First-principles data

r2SCAN on r2SCAN+rVV10 geometries gives a C atom (in C5H9N2, which has no bond to the surface; bonded to 3 H and N; one of 2 alike) of reacted 1,3-dimethylimidazol-2-ylidene (turned into C5H9N2 (with H from the slab, with no bond to the surface)) on O-terminated TiN(111) (1 ML of O on the sites of the next N layer, with H on one third of the O atoms) (coverage 1.08 per nm²) (remark: an idealized termination; other products may be lower; the hole is probably overscreened in this small cell; a charge-transfer final state, so the main line may lie higher) a Bader charge of C with the core hole (hole charge included) of -0.80 e and an adsorbate's uptake of Bader electrons in response to core ionisation (overstates the charge transfer) of 0.76.
r2SCAN on r2SCAN+rVV10 geometries predicts that a C atom (bonded to H and 2 C; one of 3 alike) of intact adsorbed MgCp2 on Si(100)-(2×1) with every dimer capped by one NH₂ and one H, the NH₂ groups aligned on one side of the row (coverage 0.85 per nm²) (remark: partly dissociated, with a bond stretched by over 18%) has a ground-state q_Bader(C) of -0.15 e, a Bader charge of C with the core hole (hole charge included) of -1.26 e and an adsorbate's uptake of Bader electrons in response to core ionisation (overstates the charge transfer) of 0.12.
r2SCAN on r2SCAN+rVV10 geometries predicts that a C atom (in C3H9Si; bonded to 3 H and Si; one of 3 alike) of the adsorbed product of the step S-H* + SiMe3(NMe2) → S-SiMe3* + HNMe2 on zinc-blende ZnS(110), with one H2S for each top Zn, a third of them split into SH and H (coverage 0.82 per nm²) (remark: the surface is metastable, as it has a lower form; the product may have lower forms) has a ground-state q_Bader(C) of -0.74 e, a Bader charge of C with the core hole (hole charge included) of -1.42 e, an adsorbate's uptake of Bader electrons in response to core ionisation (overstates the charge transfer) of 0.13 and a highest minus lowest initial-state C 1s core-level shift (CLS) among like atoms of 0.22 eV.
r2SCAN on r2SCAN+rVV10 geometries gives a C atom (in C8H8O2Ru; bonded to H, 2 C and Ru; one of 4 alike) of reacted tricarbonyl(1,3-cyclohexadiene)ruthenium (split into C8H8O2Ru (on Ru) and CO (on Ru)) on uncovered (0001) face of ruthenium (coverage 0.99 per nm²) (remark: other products may be lower) a ground-state q_Bader(C) of -0.13 e and a highest minus lowest initial-state C 1s core-level shift (CLS) among like atoms of 0.20 eV.
r2SCAN on r2SCAN+rVV10 geometries gives a surface C atom (bonded to 3 H, and to C of the adsorbate; 2.0 Å below the adsorbate-free surface's top heavy atom) beside reacted hexafluorobutadiene (turned into C5H3F6 (with CH3 from the slab, on Si)) on low-cristobalite SiO₂ (101) facet carrying trimethylsilyloxy groups at 2.4/nm² and OH at 2.4/nm² (coverage 0.61 per nm²) (remark: one of several forms of this termination; other products may be lower) a ground-state q_Bader(C) of 0.01 e and a Bader charge of C with the core hole (hole charge included) of -1.12 e.
r2SCAN on r2SCAN+rVV10 geometries gives a C atom (bonded to H and 2 C) of intact adsorbed hexafluoroacetylacetone (enol) on fluorinated monoclinic HfO2(-111), with 18.3 F per nm² (coverage 0.76 per nm²) (remark: the surface is metastable, as it has a lower form; a bond of the surface opens) a ground-state q_Bader(C) of 0.24 e, a Bader charge of C with the core hole (hole charge included) of -1.23 e and an adsorbate's uptake of Bader electrons in response to core ionisation (overstates the charge transfer) of 0.09.
r2SCAN on r2SCAN+rVV10 geometries gives a C atom (in C6H6N; bonded to H and 2 C; one of 4 alike) of the adsorbed product of the step OH* + aniline → NHPh* + H2O on ZrO₂(-111) (monoclinic, hydroxylated, bridging OH at 4.5 nm⁻²) (coverage 0.75 per nm²) (remark: the product may have lower forms) a ground-state q_Bader(C) of -0.13 e, a Bader charge of C with the core hole (hole charge included) of -1.25 e, an adsorbate's uptake of Bader electrons in response to core ionisation (overstates the charge transfer) of 0.18 and a highest minus lowest initial-state C 1s core-level shift (CLS) among like atoms of 0.34 eV.
r2SCAN (VASP) gives C on Si's site at the triple Shockley stacking fault (5,3) on (0001) in SiC (space group P63mc) (4H polytype, Zhdanov numbers counted towards the Si face, charge 0) a Bader charge on C at the site closest to the fault plane of 0.1 e, a minimum C–C separation at the site nearest the fault of 1.681 angstrom, a distance of the C atom from its nominal position when occupying the site nearest the fault plane of 0.00 angstrom, a Bader charge of C far from the fault of 0.1 e, a nearest-neighbor C–C distance far from the fault of 1.677 angstrom and a distance of the C atom from its ideal site in the bulk-like region far from the fault of 0.01 angstrom.
r2SCAN on r2SCAN+rVV10 geometries predicts that a C atom (bonded to 2 H and 2 C) of intact adsorbed Si(nPr)(OMe)3 on uncovered (111) face of copper (coverage 0.67 per nm²) has a ground-state q_Bader(C) of 0.04 e, a Bader charge of C with the core hole (hole charge included) of -1.07 e and an adsorbate's uptake of Bader electrons in response to core ionisation (overstates the charge transfer) of 0.28.
r2SCAN on r2SCAN+rVV10 geometries gives a C atom (bonded to 3 H and Al, and to Al of the surface; one of 2 alike) of intact adsorbed AlMe2Cl on pristine (0001) facet of α-phase Al₂O₃ (coverage 0.73 per nm²) a ground-state q_Bader(C) of -0.82 e, a Bader charge of C with the core hole (hole charge included) of -1.43 e, an adsorbate's uptake of Bader electrons in response to core ionisation (overstates the charge transfer) of 0.16 and a highest minus lowest initial-state C 1s core-level shift (CLS) among like atoms of 0.12 eV.
r2SCAN on r2SCAN+rVV10 geometries gives a C atom (bonded to O and 2 C, and to Ru of the surface) of intact adsorbed acetone on bare RuAl (110) substrate (coverage 1.00 per nm²) a ground-state q_Bader(C) of 0.40 e, a Bader charge of C with the core hole (hole charge included) of -0.51 e and an adsorbate's uptake of Bader electrons in response to core ionisation (overstates the charge transfer) of 0.83.
r2SCAN on r2SCAN+rVV10 geometries gives a C atom (bonded to 2 H, N and C) of intact adsorbed HNEtMe on bare NiAl (110) substrate (coverage 1.08 per nm²) a ground-state q_Bader(C) of 0.32 e.
r2SCAN on r2SCAN+rVV10 geometries gives a C atom (in C5H13O2Si; bonded to 3 H and O; 3.2 Å above the adsorbate-free surface's top heavy atom) of the adsorbed product of the step N-H* + Si(nPr)(OMe)3 → N-Si(nPr)(OMe)2* + MeOH on (0001)-oriented β-Si₃N₄ with surface concentrations of 6.0 × 10¹⁴ NH₂/cm² and 6.0 × 10¹⁴ NH/cm² (coverage 0.67 per nm²) (remark: the product may have lower forms) a ground-state q_Bader(C) of 0.49 e, a Bader charge of C with the core hole (hole charge included) of -0.56 e and an adsorbate's uptake of Bader electrons in response to core ionisation (overstates the charge transfer) of 0.10.
r2SCAN on r2SCAN+rVV10 geometries predicts that a C atom (in C6H15NSi; bonded to 3 H and C; one of 4 alike) of reacted SiH3(NiPr2) (split into C6H15NSi (on Co) and 2 × H (on Co)) on uncovered (0001) face of cobalt (coverage 1.19 per nm²) (remark: other products may be lower; the hole is probably overscreened in this small cell; a charge-transfer final state, so the main line may lie higher) has a Bader charge of C with the core hole (hole charge included) of -1.13 e and an adsorbate's uptake of Bader electrons in response to core ionisation (overstates the charge transfer) of 0.56.
r2SCAN on r2SCAN+rVV10 geometries gives a C atom (bonded to 2 H, C and Zn, and to Zn of the surface) of intact adsorbed ZnEt2 on clean amorphous InGaZnO₄ surface (coverage 0.86 per nm²) (remark: one small patch, and a learned potential made the glass; at best metastable, as a reacted form is lower) a ground-state q_Bader(C) of -0.46 e, a Bader charge of C with the core hole (hole charge included) of -1.21 e and an adsorbate's uptake of Bader electrons in response to core ionisation (overstates the charge transfer) of 0.29.
r2SCAN on r2SCAN+rVV10 geometries gives a C atom (in C3H9Si; bonded to 3 H and Si, and to Al of the surface) of reacted SiMe3Cl (split into C3H9Si (on Al and N) and Cl (on Al)) on bare AlN(10-10) (coverage 1.08 per nm²) (remark: other products may be lower) a ground-state q_Bader(C) of -0.92 e, a Bader charge of C with the core hole (hole charge included) of -1.52 e and an adsorbate's uptake of Bader electrons in response to core ionisation (overstates the charge transfer) of 0.16.
r2SCAN on r2SCAN+rVV10 geometries gives a C atom (bonded to 3 H and C; C-C 1.52 Å; 2.9 Å above the adsorbate-free surface's top heavy atom) of intact adsorbed AlEt3 on uncovered (111) face of iridium (coverage 0.98 per nm²) (remark: partly dissociated, with a bond stretched by over 18%) a ground-state q_Bader(C) of -0.01 e, a Bader charge of C with the core hole (hole charge included) of -1.12 e and an adsorbate's uptake of Bader electrons in response to core ionisation (overstates the charge transfer) of 0.52.
r2SCAN on r2SCAN+rVV10 geometries predicts that a C atom (in C2H3O2; bonded to 2 O and C) of reacted acetic acid (split into C2H3O2 (on Ga) and H (on N)) on bare GaN(10-10) (coverage 1.01 per nm²) (remark: other products may be lower) has a ground-state q_Bader(C) of 1.64 e.
r2SCAN on r2SCAN+rVV10 geometries gives a C atom (bonded to O and Co; one of 3 alike) of gaseous tricarbonyl(nitrosyl)cobalt (Co(CO)3(NO)) (isolated molecule) a ground-state q_Bader(C) of 1.00 e and a Bader charge of C with the core hole (hole charge included) of 0.47 e.
r2SCAN on r2SCAN+rVV10 geometries gives a C atom (in CH3AlCl; bonded to 3 H and Al) of reacted AlMe2Cl (split into CH3AlCl (on Rh) and CH3 (on Rh)) on uncovered (111) face of rhodium (coverage 1.01 per nm²) (remark: other products may be lower) a ground-state q_Bader(C) of -0.73 e, a Bader charge of C with the core hole (hole charge included) of -1.34 e and an adsorbate's uptake of Bader electrons in response to core ionisation (overstates the charge transfer) of 0.54.
r2SCAN on r2SCAN+rVV10 geometries predicts that a C atom (in C3H9Pt; bonded to 3 H and Pt) of reacted Pt(MeCp)Me3 (split into C3H9Pt (on Si and Ti) and C6H7 (on Ti)) on TiSi₂(001) (Strukturbericht C54, clean surface) (coverage 0.64 per nm²) (remark: the thin slab distorts; the surface is metastable, as it has a lower form; other products may be lower) has a ground-state q_Bader(C) of -0.20 e, a Bader charge of C with the core hole (hole charge included) of -1.07 e and an adsorbate's uptake of Bader electrons in response to core ionisation (overstates the charge transfer) of 0.75.
r2SCAN on r2SCAN+rVV10 geometries gives a C atom (bonded to 2 H, C and Zn) of intact adsorbed ZnEt2 on Mo(110), with half a layer of O in threefold hollows (2×1) (coverage 0.89 per nm²) (remark: at best metastable, as a reacted form is lower) a ground-state q_Bader(C) of -0.28 e, a Bader charge of C with the core hole (hole charge included) of -1.14 e and an adsorbate's uptake of Bader electrons in response to core ionisation (overstates the charge transfer) of 0.53.
r2SCAN on r2SCAN+rVV10 geometries gives a C atom (bonded to 3 H and C; one of 6 alike) of gaseous tris(acetylacetonato)gallium (Ga(acac)3) (isolated molecule) a ground-state q_Bader(C) of 0.17 e and a Bader charge of C with the core hole (hole charge included) of -1.15 e.
r2SCAN on r2SCAN+rVV10 geometries predicts that a C atom (bonded to O and Co) of intact adsorbed CoCp(CO)2 on CoSi₂(111) without adsorbates, its outer trilayer consisting of one Co plane between two Si planes (coverage 0.91 per nm²) (remark: partly dissociated, with a bond stretched by over 18%) has a ground-state q_Bader(C) of 1.00 e, a Bader charge of C with the core hole (hole charge included) of 0.34 e and an adsorbate's uptake of Bader electrons in response to core ionisation (overstates the charge transfer) of 0.91.
r2SCAN on r2SCAN+rVV10 geometries gives a C atom (in CH3; bonded to 3 H, and to 3 W of the surface) of reacted Pt(MeCp)Me3 (split into C8H13Pt (on W) and CH3 (on W)) on bare W(110) (coverage 0.88 per nm²) (remark: other products may be lower) a ground-state q_Bader(C) of -0.65 e, a Bader charge of C with the core hole (hole charge included) of -1.32 e and an adsorbate's uptake of Bader electrons in response to core ionisation (overstates the charge transfer) of 0.69.
r2SCAN on r2SCAN+rVV10 geometries predicts that a C atom (in C9H21O3Ti; bonded to 3 H and C; one of 6 alike) of the adsorbed product of the step O-H* + Ti(OiPr)4 → O-Ti(OiPr)3* + iPrOH on hydroxylated anatase TiO₂ (001) facet with 4.7 singly coordinated OH groups per nm² (coverage 0.78 per nm²) (remark: the real surface's full reconstruction is left out; the product may have lower forms) has a ground-state q_Bader(C) of -0.06 e, a Bader charge of C with the core hole (hole charge included) of -1.11 e, an adsorbate's uptake of Bader electrons in response to core ionisation (overstates the charge transfer) of 0.11 and a highest minus lowest initial-state C 1s core-level shift (CLS) among like atoms of 0.26 eV.
r2SCAN on r2SCAN+rVV10 geometries predicts that a C atom (bonded to 2 C and F; one of 2 alike) of gaseous hexafluorobutadiene (C4F6) (isolated molecule) has a ground-state q_Bader(C) of 0.75 e and a Bader charge of C with the core hole (hole charge included) of -0.53 e.
r2SCAN on r2SCAN+rVV10 geometries gives a C atom (bonded to 3 H and C; one of 2 alike) of gaseous isopropoxodimethylgallium (GaMe2(OiPr)) (isolated molecule) a ground-state q_Bader(C) of 0.07 e, a Bader charge of C with the core hole (hole charge included) of -1.11 e and a highest minus lowest initial-state C 1s core-level shift (CLS) among like atoms of 0.16 eV.